DFT results

At the OFR2 level, BaIrRh2In4 in R-3m shows an average DOS within approximately ±0.2 eV of the Fermi level of 0.541 states/eV per atom.
At the rev-vdW-DF2 level, the (001) surface of Sr3Rh4Zn2 in C2/m (8.3 Å thick film) shows an average DOS within approximately ±0.2 eV of the Fermi level of 1.021 states/eV per atom.
At the r2SCAN+SOC level, Hf2PdP2 in P63/mmc shows an average DOS within approximately ±0.2 eV of the Fermi level of 0.162 states/eV per atom.
At the hybrid DFT (HSE06) level, a thin (100)-oriented layer of Au6AgIn2 (approximately 9 Å thick, with Cd on the outermost In sites) (remark: doubtful) shows an average DOS within approximately ±0.2 eV of the Fermi level of 0.277 states/eV per atom.
According to EV93, the (100) surface of CaAuZn3 in I4mm (4.1 Å thick film) (remark: doubtful) has an average DOS within approximately ±0.2 eV of the Fermi level of 0.511 states/eV per atom.
According to hybrid DFT (HSE06), the (100) surface of Pt7SnSb2 in I4/mmm (4.0 Å thick film) has an average DOS within approximately ±0.2 eV of the Fermi level of 0.308 states/eV per atom.
According to hybrid DFT (HSE06), the (101) surface of ScZr4Cu in P4/mmm (12.3 Å film) has an average DOS within approximately ±0.2 eV of the Fermi level of 0.835 states/eV per atom.
According to DFT (r2SCAN), the (110) surface of MnRh2Al in Fm-3m (4.2 Å thick film) has an average DOS within approximately ±0.2 eV of the Fermi level of 0.680 states/eV per atom and a maximum atom-resolved spin moment of 4.155 μB.
According to r2SCAN+rVV10, the (10-10) surface of ScNi3Ga2 in P63/mmc (10.5 Å thick film) has an average DOS within approximately ±0.2 eV of the Fermi level of 0.591 states/eV per atom.
According to DFT-PBEsol, the (10-10) surface of ZrCu2Ga in P63/mmc (7.2 Å thick film) has an average DOS within approximately ±0.2 eV of the Fermi level of 0.563 states/eV per atom.
At the r2SCAN+SOC level, the (11-20) surface of Ta3AsP2 in P-6m2 (9.9 Å thick film) shows an average DOS within approximately ±0.2 eV of the Fermi level of 0.338 states/eV per atom.
At the DFT-PBEsol level, the (111) surface of ZrCd3 in Pm-3m (12.5 Å thick film) shows an average DOS within approximately ±0.2 eV of the Fermi level of 0.880 states/eV per atom.
At the DFT (LDA) level, the (001) surface of La3PAs2 in Immm (19.3 Å thick film) shows an average DOS within approximately ±0.2 eV of the Fermi level of 0.246 states/eV per atom.
At the rev-vdW-DF2 level, HfVGe in P4/nmm shows an average DOS within approximately ±0.2 eV of the Fermi level of 0.420 states/eV per atom.
At the HSE12s level, Au5Zn2Al2 in C2/m shows an average DOS within approximately ±0.2 eV of the Fermi level of 0.217 states/eV per atom.
According to DFT (r2SCAN), the (10-11) surface of Ti4Mo3 in R-3m (11.3 Å thick film) has an average DOS within approximately ±0.2 eV of the Fermi level of 1.391 states/eV per atom.
At the hybrid DFT (HSE06) level, the (100) surface of PtNi4Cu4 in I4/mmm (7.6 Å thick film) shows an average DOS within approximately ±0.2 eV of the Fermi level of 0.268 states/eV per atom, a spin polarization around the Fermi energy of -4.44 % and a maximum atom-resolved spin moment of 1.039 μB.
According to MS0, a thin (010)-oriented layer of LaIrAl (roughly 8 angstroms thick, using the ordered phase's crystallographic axes, outermost aluminum atoms replaced by antimony) has an average DOS within approximately ±0.2 eV of the Fermi level of 0.552 states/eV per atom.
At the TM level, the (001) surface of ScAu3 in Pmmn (14.9 Å film) shows an average DOS within approximately ±0.2 eV of the Fermi level of 0.471 states/eV per atom.
According to BEEF-vdW, the (110) surface of Ta3Mo in Imma (7.9 Å thick film) has an average DOS within approximately ±0.2 eV of the Fermi level of 1.115 states/eV per atom.
At the DFT (LDA) level, a nanosheet of Ti2MnTe6 in C2/m (1-layer slab) shows an average DOS within approximately ±0.2 eV of the Fermi level of 0.472 states/eV per atom, a spin polarization around the Fermi energy of 11.72 % and a maximum atom-resolved spin moment of 3.449 μB.
According to hybrid DFT (HSE06), a (100) film of Pd4AgSn (about 8 Å thick (on the ordered crystal's own axes)) has an average DOS within approximately ±0.2 eV of the Fermi level of 0.301 states/eV per atom.
At the DFT (r2SCAN) level, TaSnSe2 in P-6m2 shows an average DOS within approximately ±0.2 eV of the Fermi level of 0.380 states/eV per atom and an average Fermi velocity of 4.902 10⁵ m/s.
According to HSEsol, the (100) surface of IrPt3 in P4/nmm (5.5 Å thick film) (remark: doubtful) has an average DOS within approximately ±0.2 eV of the Fermi level of 0.946 states/eV per atom.